Relaxed structures from a DFT study of interstitial H near the interface of Al2O3 on In-terminated InAs(001)

They can include metastable forms and reference structures, such as a clean host or a free molecule. Learned potentials proposed many of the starting structures, and made any amorphous part.

A periodic cell (Al62As40H3In48O104, charge +1), relaxed in HSE06:
257
Lattice="12.2171 0 0 0 12.2171 0 -0.1269 -0.2775 28.9809" pbc="T T T"
In 2.687 0.14 0.301
In 6.341 8.875 0.425
In 8.963 6.188 0.571
In 11.941 8.927 0.586
In 9.361 11.669 0.726
In 6.074 3.167 0.783
H 3.767 6.692 1.085
As 1.389 4.074 1.466
As 1.436 10.581 1.788
As 10.71 1.313 1.905
As 4.455 1.421 1.868
As 4.651 7.568 1.938
As 7.433 10.588 2.049
As 7.634 4.619 2.196
As 10.568 7.432 2.188
In 0.092 5.834 3.234
In 2.9 2.929 3.343
In 2.977 9.093 3.345
In 9.191 2.9 3.455
In 9.024 9.047 3.548
In 0.016 12.068 3.473
In 5.941 12.154 3.505
In 5.993 6.014 3.648
As 1.516 7.444 4.818
As 7.578 1.416 4.935
As 10.768 4.417 4.897
As 1.495 1.405 4.967
As 4.4 4.42 4.957
As 4.482 10.54 4.96
As 10.639 10.569 4.962
As 7.541 7.544 5.081
In 9.162 5.941 6.412
In 12.169 8.951 6.395
In 6.021 2.932 6.455
In 12.173 2.892 6.501
In 2.966 6.002 6.504
In 2.995 12.084 6.487
In 9.096 12.091 6.482
In 6.021 9.076 6.558
As 7.586 4.457 7.931
As 1.447 10.523 7.925
As 4.531 1.386 7.987
As 10.608 1.404 7.997
As 1.45 4.444 8.005
As 4.529 7.494 8.019
As 10.641 7.464 7.96
As 7.568 10.599 8.033
In 2.989 2.909 9.501
In 9.072 2.944 9.504
In 6.074 5.947 9.525
In 12.097 5.914 9.535
In 9.1 8.998 9.483
In 3.021 9.083 9.479
In 12.141 12.049 9.46
In 6.051 -0.087 9.574
As 1.503 7.474 10.876
As 1.427 1.379 10.992
As 4.547 4.377 11.018
As 7.603 7.472 11.034
As 10.629 10.541 10.975
As 7.566 1.474 11.071
As 10.576 4.396 11.105
As 4.49 10.616 11.051
In 2.966 5.944 12.417
In 0.032 9.002 12.378
In 9.122 -0.111 12.484
In 6.043 9.025 12.5
In 2.978 -0.027 12.586
In 12.109 2.814 12.594
In 6.02 2.921 12.684
In 9.109 5.989 12.652
As 4.387 7.531 13.888
As 10.839 7.509 13.92
As 7.499 10.68 13.927
As 1.454 4.422 13.986
As 1.423 10.575 13.972
As 10.652 1.238 14.193
As 4.473 1.395 14.245
As 7.46 4.548 14.225
In 9.207 9.173 15.147
In 8.766 2.594 15.388
In 0.015 5.939 15.535
In 2.954 9.157 15.517
In 3.185 3.283 15.564
In 5.686 6.036 15.62
H 8.207 7.75 15.609
In 12.019 11.686 15.706
In 5.908 11.873 15.741
O 7.209 1.323 16.025
O 4.763 10.086 16.106
O 10.982 9.943 16.243
O 4.007 5.018 16.51
O 10.85 5.152 16.721
O 6.387 7.542 16.925
O 1.397 6.692 16.98
O 3.777 7.702 17.08
O 1.163 0.063 17.219
Al 5.163 8.763 17.21
O 8.27 9.847 17.248
O 2.409 2.575 17.365
O 8.944 2.683 17.424
O 1.771 9.621 17.477
Al 3.04 6.102 17.607
O 9.727 7.761 17.553
Al 7.945 8.114 17.568
Al 7.276 1.344 17.791
O 11.482 1.829 17.782
Al 9.805 5.989 17.751
Al 10.746 9.21 17.82
O 8.18 5.359 17.944
O 6.053 0.04 17.964
Al 0.937 1.666 17.955
Al 1.365 8.058 18.112
O 8.696 0.474 18.443
Al 1.863 11.144 18.377
Al 8.653 10.965 18.53
Al 8.223 3.769 18.593
O 5.66 9.611 18.625
Al 10.011 1.772 18.696
O 6.739 2.776 18.738
O 12.009 8.436 18.849
O 10.413 10.647 18.802
O 3.435 11.518 18.873
Al 2.946 3.102 18.983
O 2.628 4.833 18.958
Al 5.096 11.233 19.02
O 2.497 7.294 19.246
O 7.574 7.741 19.289
O 5.524 5.118 19.406
O 10.159 6.026 19.477
O 1.595 2.121 19.627
Al 6.421 6.488 19.829
O 0.768 11.551 19.844
O 9.265 3.08 19.855
Al 5.794 3.538 20.032
O 7.985 10.265 19.954
O 4.235 2.643 20.116
Al 11.18 11.52 20.137
Al 6.551 9.143 20.191
O 10.646 0.962 20.286
O 0.315 6.174 20.327
O 5.294 7.775 20.345
Al 2.003 5.658 20.432
O 11.59 3.418 20.533
Al 11.192 5.066 20.52
Al 11.594 7.774 20.461
Al 3.587 7.888 20.513
Al 9.095 6.659 20.811
O 5.502 10.737 20.814
O 9.877 8.218 20.918
Al 0.878 2.816 21.085
O 2.931 9.388 21.112
O 7.515 6.05 21.172
Al 1.502 -0.035 21.392
Al 10.132 2.406 21.35
Al 8.889 9.756 21.409
O 5.969 1.059 21.549
O 6.758 3.58 21.513
O 3.128 6.505 21.505
O 10.525 10.604 21.514
O 3.252 0.111 21.553
Al 4.266 1.607 21.648
O 1.796 4.221 21.626
O 10.204 5.625 21.846
O 0.204 8.315 21.875
O 7.348 8.782 21.898
Al 3.995 10.648 21.915
O 0.814 1.417 22.144
O 8.802 1.662 22.306
Al 6.499 11.705 22.265
O 0.779 10.931 22.381
O 8.19 11.113 22.408
Al 7.099 2.147 22.502
Al 1.646 9.327 22.464
Al 7.145 5.119 22.64
O 4.061 2.593 23.033
O 10.976 3.015 22.957
O 5.353 5.124 22.994
Al 4.101 6.359 22.953
Al 11.39 10.789 23.057
O 4.847 7.882 23.197
O 5.157 11.147 23.232
Al 6.557 8.123 23.339
Al 8.967 0.193 23.398
O 8.603 4.428 23.419
Al 1.592 4.649 23.413
O 0.169 5.631 23.385
O 2.909 10.262 23.38
O 10.829 0.227 23.5
Al 10.481 4.946 23.535
Al -0.096 7.46 23.536
O 7.123 0.605 23.704
Al 12.032 1.727 23.666
O 1.596 8.147 23.776
O 7.277 6.601 23.893
Al 4.943 3.709 23.998
O 6.609 2.944 24.113
O 2.998 5.55 24.105
O 11.417 9.428 24.172
O 1.14 3.195 24.298
O 10.549 6.802 24.262
Al 3.862 11.219 24.432
O 6.579 9.077 24.897
Al 8.337 3.655 24.976
O 8.855 11.456 24.99
O 3.365 0.457 25.144
O 0.419 1.063 25.326
Al 6.724 1.253 25.284
O 10.075 4.226 25.334
Al 2.14 8.801 25.321
Al 7.44 10.474 25.479
O 4.648 4.367 25.656
Al 7.2 6.338 25.662
O 4.174 10.116 25.747
O 8.314 2.011 25.781
Al 3.751 5.96 25.805
O 3.441 7.757 25.833
Al 1.294 2.525 25.894
Al 11.828 9.402 25.912
O 1.301 10.331 25.913
Al 10.298 6.85 25.966
Al 5.073 8.502 25.97
O 7.289 4.6 26.098
O 0.727 7.934 26.061
O 6.349 11.761 26.076
O 5.585 6.798 26.2
O 5.469 2.012 26.272
O 8.604 7.084 26.425
Al 0.587 11.883 26.407
Al 3.911 1.271 26.525
O 11.24 11.05 26.534
Al 9.543 11.348 26.622
Al 10.958 4.116 26.838
O 10.615 8.408 26.78
O 2.724 2.472 26.933
Al 5.894 3.685 26.875
O 11.48 5.813 26.897
O 8.36 10.02 26.927
O 2.358 5.623 26.966
Al 5.056 10.958 27.019
O 0.285 3.295 27.109
Al 0.855 6.639 27.241
Al 8.667 2.017 27.538
O 5.525 9.371 27.617
Al 9.049 8.577 27.663
O 4.078 -0.038 27.785
O 9.078 0.308 27.85
O 10.147 2.897 27.885
O 0.952 0.426 28.004
O 7.171 2.719 28.106
H 9.372 5.135 28.129
O 4.883 4.031 28.347
In 2.796 4.118 28.315
O 0.874 7.301 28.815
In 11.951 2.091 28.861
O 7.995 7.737 28.869
O 10.057 9.668 28.908

A periodic cell (Al62As40H3In48O104, net moment 1 μB), relaxed in HSE06:
257
Lattice="12.2171 0 0 0 12.2171 0 -0.1269 -0.2775 28.9809" pbc="T T T"
In 2.684 0.163 0.365
In 6.277 8.79 0.548
In 11.961 9.044 0.538
In 8.95 6.239 0.632
In 6.175 3.045 0.68
In 9.313 11.799 0.743
As 4.399 7.329 1.617
As 1.425 4.557 1.777
As 1.484 10.58 1.839
As 10.797 1.411 1.932
As 4.351 1.582 1.896
H 2.423 5.716 1.857
As 7.39 10.674 2.019
As 7.53 4.667 2.164
As 10.599 7.537 2.175
In 3.15 8.993 3.237
In 9.14 3.039 3.409
In 5.879 0.024 3.461
In 2.898 3.142 3.453
In 5.868 6.206 3.488
In 9.015 9.148 3.495
In 0.085 12.097 3.488
In 12.165 5.995 3.552
As 7.567 1.482 4.891
As 1.54 7.61 4.906
As 4.458 10.591 4.93
As 1.495 1.499 4.983
As 10.629 4.467 5.03
As 4.472 4.563 5.013
As 7.516 7.607 5.006
As 10.634 10.65 4.956
In 6.046 3.007 6.445
In 12.17 9.073 6.433
In 9.072 -0.054 6.453
In 12.143 2.94 6.527
In 9.049 6.036 6.459
In 2.955 6.085 6.525
In 6.022 9.14 6.501
In 2.988 12.139 6.467
As 4.537 1.444 7.97
As 10.578 1.447 8.016
As 1.437 4.501 8.014
As 7.549 4.515 7.998
As 10.619 7.538 7.958
As 4.541 7.576 8.025
As 1.445 10.623 7.969
As 7.56 10.651 8.017
In 2.983 2.953 9.482
In 9.06 2.993 9.518
In 6.031 6.01 9.549
In 12.072 5.972 9.52
In 3.022 9.144 9.474
In 9.083 9.056 9.479
In 12.116 12.114 9.484
In 6.041 -0.042 9.553
As 1.494 7.525 10.866
As 1.421 1.435 11.002
As 4.521 4.418 11.034
As 7.589 7.523 11.044
As 10.612 10.584 10.993
As 7.556 1.503 11.079
As 10.572 4.44 11.113
As 4.49 10.666 11.062
In 2.937 5.987 12.412
In 0.023 9.04 12.371
In 9.103 -0.081 12.499
In 6.025 9.061 12.507
In 2.961 0.008 12.578
In 12.095 2.85 12.597
In 9.094 6.025 12.641
In 6.009 2.952 12.672
As 4.38 7.546 13.901
As 10.835 7.532 13.913
As 1.44 4.456 13.987
As 1.419 10.601 13.977
As 7.496 10.691 13.953
As 10.65 1.257 14.206
As 4.463 1.421 14.238
As 7.461 4.562 14.22
In 9.209 9.177 15.155
In 8.761 2.608 15.392
In 3.174 3.305 15.54
In -0.007 5.957 15.529
In 2.947 9.168 15.513
In 5.694 6.033 15.613
H 8.233 7.74 15.638
In 12.006 11.682 15.715
In 5.888 11.897 15.724
O 7.2 1.34 16.026
O 4.744 10.102 16.129
O 10.988 9.926 16.264
O 4.002 5.028 16.506
O 10.858 5.136 16.728
O 6.385 7.544 16.915
O 1.381 6.704 16.981
O 3.771 7.709 17.113
O 1.175 0.062 17.222
Al 5.163 8.763 17.206
O 2.39 2.597 17.342
O 8.3 9.818 17.27
O 8.944 2.666 17.433
O 1.749 9.621 17.475
Al 3.025 6.11 17.586
O 9.733 7.729 17.587
Al 7.948 8.084 17.572
Al 9.79 5.955 17.75
Al 7.267 1.344 17.788
O 11.469 1.786 17.791
Al 10.732 9.191 17.839
Al 0.932 1.669 17.933
O 8.155 5.33 17.884
O 6.026 0.056 17.952
Al 1.334 8.066 18.115
Al 1.86 11.137 18.376
O 8.673 0.456 18.45
Al 8.665 10.95 18.54
Al 8.22 3.761 18.593
O 5.694 9.608 18.612
Al 9.996 1.749 18.707
O 6.733 2.772 18.745
O 10.423 10.648 18.803
O 2.616 4.849 18.947
O 11.997 8.441 18.892
O 3.429 11.474 18.91
Al 2.94 3.115 18.96
Al 5.101 11.22 18.997
O 2.448 7.323 19.268
O 7.566 7.716 19.299
O 5.523 5.113 19.435
O 10.074 5.916 19.484
O 1.603 2.109 19.597
O 9.223 3.032 19.87
Al 6.405 6.487 19.868
O 0.782 11.517 19.864
Al 5.795 3.529 20.044
O 8.023 10.231 19.968
O 4.238 2.615 20.073
Al 11.192 11.502 20.14
Al 6.57 9.138 20.191
O 10.63 0.929 20.298
O 0.26 6.166 20.331
O 5.284 7.792 20.344
Al 1.959 5.669 20.413
O 11.564 3.382 20.466
Al 11.16 5.028 20.526
Al 11.631 7.796 20.536
Al 3.576 7.887 20.504
Al 9.094 6.605 20.837
O 5.54 10.752 20.78
Al 0.84 2.777 21.04
O 9.894 8.159 20.954
O 7.494 6.055 21.218
O 2.973 9.385 21.189
Al 1.542 -0.085 21.395
Al 10.117 2.377 21.357
Al 8.921 9.72 21.427
O 3.117 6.492 21.469
O 10.589 10.541 21.509
O 3.294 0.053 21.603
O 5.949 1.057 21.616
Al 4.243 1.601 21.615
O 6.721 3.569 21.555
O 1.72 4.211 21.578
O 10.148 5.52 21.861
O 0.28 8.269 21.936
O 7.352 8.789 21.927
Al 4.072 10.614 21.916
O 0.852 1.376 22.1
Al 6.579 11.704 22.242
O 8.791 1.651 22.341
O 0.853 10.903 22.436
O 8.261 11.123 22.39
Al 1.663 9.289 22.483
Al 7.091 2.15 22.557
Al 7.118 5.134 22.692
O 3.882 2.666 22.904
O 11.018 2.936 22.906
Al 4.062 6.389 22.927
O 5.313 5.154 22.965
Al 11.431 10.741 23.061
O 4.84 7.899 23.17
O 5.301 10.991 23.188
Al 8.995 0.178 23.437
Al 1.505 4.573 23.354
O 0.123 5.594 23.418
Al 6.551 8.142 23.385
O 10.865 0.185 23.496
O 8.513 4.346 23.49
O 2.997 10.268 23.542
Al 12.086 1.665 23.627
Al 10.461 4.978 23.578
O 7.154 0.576 23.757
Al -0.007 7.421 23.774
O 1.763 8.151 23.802
Al 4.823 3.716 23.869
O 7.255 6.605 23.945
O 2.879 5.542 23.99
O 6.393 2.849 24.135
O 11.477 9.358 24.137
O 1.099 3.137 24.293
O 10.451 6.725 24.275
Al 4.139 11.258 24.439
Al 2.647 9.082 25.03
O 6.597 9.088 24.954
O 8.916 11.414 25.009
O 3.881 0.576 25.069
Al 8.397 3.635 25.084
O 0.641 0.892 25.218
Al 6.621 1.303 25.298
O 10.12 4.123 25.315
O 4.509 4.471 25.513
Al 7.467 10.502 25.53
Al 3.415 5.916 25.682
Al 7.323 6.389 25.736
O 0.318 7.519 25.656
O 3.544 7.702 25.776
O 4.183 10.081 25.761
O 8.214 2.01 25.873
Al 1.294 2.435 25.879
Al 11.956 9.262 25.862
O 1.427 10.098 25.928
Al 10.44 6.913 26.006
O 7.292 4.596 26.118
O 6.323 11.763 26.09
Al 5.193 8.42 26.157
Al 0.734 11.717 26.323
O 11.398 10.935 26.369
O 5.575 2.15 26.498
O 5.825 6.838 26.46
O 8.729 7.1 26.488
Al 4.023 1.328 26.596
Al 9.723 11.194 26.595
Al 5.718 3.946 26.674
O 2.75 2.468 26.851
Al 10.911 4.042 26.872
O 2.191 5.53 26.893
O 10.66 8.483 26.855
O 11.402 5.716 27.045
O 8.384 10.053 26.97
O 0.133 3.015 27.062
Al 0.76 6.604 27.124
Al 5.054 10.956 27.076
Al 8.675 1.815 27.599
O 9.656 0.31 27.745
Al 9.071 8.604 27.732
O 5.527 9.402 27.698
O 4.039 -0.039 27.779
O 0.989 0.281 27.913
O 9.973 2.948 27.896
H 9.224 5.136 28.183
O 5.064 4.081 28.285
In 2.883 4.081 28.391
O 0.9 7.69 28.422
In 11.593 1.615 28.515
O 7.445 1.617 28.751
O 8.011 7.814 28.941
O 10.072 9.804 28.908

A periodic cell (Al62As40H3In48O104, net moment 1 μB), relaxed in HSE06:
257
Lattice="12.2171 0 0 0 12.2171 0 -0.1269 -0.2775 28.9809" pbc="T T T"
In 2.68 0.163 0.363
In 6.225 8.75 0.541
In 11.952 9.014 0.531
In 8.935 6.204 0.638
In 9.296 11.722 0.704
In 6.167 3.141 0.763
As 1.597 3.754 1.287
H 0.747 5.021 1.628
As 4.339 7.282 1.603
As 1.447 10.592 1.836
As 10.688 1.34 1.911
As 4.424 1.511 1.888
As 7.362 10.625 1.995
As 10.588 7.519 2.173
As 7.544 4.707 2.256
In 3.118 8.997 3.207
In 9.142 2.973 3.411
In 5.922 -0.021 3.485
In 2.976 2.984 3.496
In 5.838 6.245 3.502
In 8.989 9.127 3.487
In 0 12.098 3.472
In 12.177 6.045 3.584
As 7.546 1.479 4.924
As 1.544 7.642 4.935
As 4.44 10.575 4.919
As 1.439 1.466 4.991
As 10.627 4.457 5.005
As 4.424 4.577 4.994
As 7.494 7.613 5.028
As 10.597 10.627 4.965
In 6.002 3.006 6.444
In 9.036 6.016 6.447
In 9.058 -0.061 6.47
In 12.123 2.955 6.536
In 2.924 6.084 6.547
In 6 9.147 6.517
In 12.139 9.08 6.454
In 2.966 12.118 6.464
As 4.505 1.436 7.968
As 10.568 1.447 8.022
As 1.419 4.499 8.032
As 7.521 4.509 7.991
As 10.593 7.525 7.959
As 4.527 7.569 8.034
As 1.427 10.622 7.984
As 7.54 10.653 8.032
In 2.968 2.948 9.495
In 9.039 2.992 9.514
In 12.048 5.974 9.531
In 3.007 9.14 9.482
In 9.067 9.053 9.484
In 12.108 12.123 9.498
In 6.022 -0.035 9.559
In 6.021 6.007 9.557
As 1.477 7.523 10.871
As 1.41 1.438 11.02
As 4.509 4.416 11.041
As 10.599 10.585 10.993
As 7.541 1.508 11.083
As 10.551 4.438 11.117
As 7.578 7.521 11.051
As 4.475 10.668 11.064
In 2.921 5.984 12.415
In 0.012 9.045 12.376
In 9.093 -0.076 12.499
In 6.017 9.068 12.506
In 2.957 0.013 12.589
In 12.082 2.858 12.606
In 6 2.956 12.682
In 9.085 6.029 12.651
As 10.83 7.535 13.919
As 4.367 7.553 13.891
As 1.431 4.458 13.998
As 1.41 10.607 13.979
As 7.488 10.697 13.952
As 10.639 1.262 14.208
As 4.461 1.423 14.249
As 7.452 4.57 14.229
In 9.21 9.192 15.152
In 8.759 2.621 15.4
In 3.17 3.308 15.548
In -0.012 5.963 15.539
In 2.944 9.176 15.51
In 5.678 6.047 15.605
H 8.233 7.756 15.641
In 12.006 11.698 15.718
In 5.893 11.902 15.735
O 7.203 1.348 16.035
O 4.742 10.109 16.124
O 10.989 9.939 16.26
O 4 5.033 16.507
O 10.843 5.15 16.732
O 6.382 7.555 16.904
O 1.382 6.705 16.987
O 3.77 7.713 17.1
O 1.177 0.073 17.223
Al 5.158 8.771 17.203
O 8.289 9.841 17.257
O 2.4 2.598 17.354
O 8.955 2.679 17.44
O 1.757 9.628 17.477
Al 3.028 6.115 17.592
O 9.731 7.747 17.585
Al 7.946 8.106 17.556
Al 7.278 1.349 17.797
O 11.483 1.808 17.8
Al 9.79 5.975 17.764
Al 10.743 9.2 17.835
O 8.16 5.345 17.927
O 6.042 0.056 17.963
Al 0.944 1.675 17.951
Al 1.346 8.07 18.116
Al 1.867 11.147 18.373
O 8.689 0.468 18.452
Al 8.668 10.961 18.535
Al 8.235 3.766 18.608
O 5.676 9.613 18.615
Al 10.01 1.761 18.713
O 6.752 2.773 18.757
O 10.427 10.653 18.799
O 12.003 8.44 18.881
O 3.434 11.498 18.901
Al 2.955 3.118 18.967
O 2.628 4.851 18.952
Al 5.103 11.228 19.005
O 2.468 7.325 19.261
O 7.561 7.739 19.277
O 5.532 5.112 19.438
O 10.111 5.946 19.493
O 1.619 2.119 19.618
Al 6.43 6.486 19.843
O 9.256 3.053 19.878
O 0.786 11.532 19.855
Al 5.809 3.531 20.049
O 8.02 10.241 19.959
O 4.256 2.615 20.073
Al 11.197 11.509 20.137
Al 6.573 9.138 20.18
O 10.643 0.939 20.299
O 0.285 6.165 20.329
O 5.3 7.783 20.342
Al 1.98 5.669 20.422
O 11.595 3.385 20.502
Al 11.186 5.03 20.525
Al 11.629 7.788 20.519
Al 3.593 7.89 20.503
O 5.539 10.749 20.79
Al 9.122 6.602 20.858
O 9.894 8.168 20.95
Al 0.88 2.798 21.073
O 7.518 6.048 21.196
O 2.981 9.391 21.172
Al 1.542 -0.065 21.389
Al 10.141 2.384 21.37
Al 8.923 9.726 21.415
O 3.135 6.497 21.47
O 10.581 10.557 21.502
O 3.296 0.061 21.593
O 5.973 1.055 21.603
Al 4.266 1.593 21.607
O 6.748 3.564 21.553
O 1.762 4.23 21.605
O 10.183 5.525 21.867
O 0.266 8.29 21.91
O 7.357 8.789 21.912
Al 4.065 10.62 21.924
O 0.854 1.387 22.116
Al 6.575 11.701 22.24
O 8.812 1.65 22.34
Al 1.652 9.3 22.444
O 0.846 10.915 22.413
O 8.254 11.119 22.384
Al 7.112 2.142 22.558
Al 7.141 5.118 22.667
O 3.936 2.647 22.906
O 11.022 2.959 22.942
Al 4.091 6.379 22.918
O 5.341 5.14 22.968
Al 11.43 10.75 23.053
O 4.847 7.898 23.163
O 5.28 11.033 23.201
Al 9.004 0.169 23.43
Al 1.575 4.616 23.394
O 0.167 5.607 23.447
Al 6.556 8.129 23.353
O 10.867 0.19 23.5
O 8.54 4.358 23.486
O 2.979 10.284 23.525
Al 12.091 1.681 23.649
Al 10.495 4.964 23.58
O 7.169 0.576 23.754
Al 0.009 7.434 23.791
O 1.749 8.175 23.763
Al 4.862 3.697 23.881
O 7.269 6.599 23.907
O 2.96 5.579 24.041
O 6.454 2.854 24.147
O 11.456 9.379 24.136
O 1.172 3.142 24.274
O 10.473 6.723 24.275
Al 4.09 11.295 24.434
O 6.569 9.054 24.934
Al 2.56 9.126 25.023
O 8.897 11.381 24.989
O 3.739 0.582 25.088
Al 8.405 3.637 25.075
O 0.59 0.943 25.256
Al 6.702 1.279 25.322
O 10.124 4.149 25.331
O 4.53 4.379 25.53
Al 7.447 10.467 25.5
Al 3.663 6.005 25.721
Al 7.24 6.351 25.681
O 0.378 7.589 25.655
O 4.17 10.123 25.747
O 3.456 7.798 25.79
O 8.279 2.019 25.878
Al 1.362 2.455 25.864
Al 11.91 9.282 25.866
O 1.372 10.167 25.922
Al 10.372 6.87 26.001
O 7.276 4.585 26.12
Al 5.118 8.458 26.066
O 6.323 11.742 26.076
O 5.591 6.743 26.206
O 11.34 10.941 26.432
Al 0.66 11.769 26.369
O 5.597 2.075 26.485
O 8.642 7.052 26.464
Al 4.032 1.289 26.608
Al 9.651 11.174 26.6
Al 5.746 3.844 26.679
Al 10.994 4.047 26.842
O 10.607 8.441 26.815
O 2.801 2.47 26.889
O 2.333 5.619 26.902
O 8.343 9.98 26.931
O 0.298 3.186 27.035
O 11.437 5.743 27.009
Al 0.815 6.638 27.082
Al 5.065 10.929 27.075
Al 8.764 1.843 27.622
O 5.518 9.338 27.649
Al 9.027 8.557 27.718
O 4.072 -0.065 27.803
O 9.386 0.199 27.777
O 0.996 0.339 27.939
O 10.175 2.862 27.881
H 9.278 5.065 28.222
O 5.037 4.081 28.27
In 2.934 4.152 28.258
O 0.906 7.662 28.438
O 7.457 1.957 28.682
In 11.947 1.938 28.776
O 7.945 7.739 28.905
O 10.025 9.704 28.907
